## rhombohedral ScAuO2 [R-3m], +3% biaxial strain in the (0001) plane
GGA-PBEsol results
strain-induced change in total energy: 14.81 meV atom⁻¹
⟨σ_∥⟩ (tension positive): 5.754 GPa